DFT results

1. monoclinic SrRh<sub>2</sub>O<sub>4</sub> (P2/c, #13): r²SCAN V/N 13 Å^3/atom
2. monoclinic BaReOs<sub>3</sub>Si<sub>4</sub> (Cm, #8): Meep, on r2SCAN image contrast of the mask's dense lines 96.7 %, mask's best-focus shift between two pitches 6.0 nm
3. tetragonal Y<sub>3</sub>Cu<sub>2</sub>O<sub>6</sub> (I4/mmm, #139): r²SCAN V/N 12 Å^3/atom
4. triclinic erbium borate (P-1, #2), (-111) face: r²SCAN surface energy γ 1.2 J/m²
5. CaDyTiNbO4N2 (Pc): r²SCAN ΔH<sub>f</sub> -2.8 eV atom⁻¹
6. ThPaGeTe (P4/nmm): r²SCAN ΔH<sub>f</sub> -0.7 eV atom⁻¹
7. orthorhombic Cd<sub>2</sub>PI (Pna2<sub>1</sub>, #33): r²SCAN V/N 32 Å^3/atom
8. monoclinic MgBe<sub>2</sub>Te<sub>3</sub> (Cc, #9): r2SCAN+rVV10 r2SCAN Boltzmann-transport lattice thermal conductivity κ<sub>l</sub> along the best-conducting direction at 300 K 16.03 W/(m K)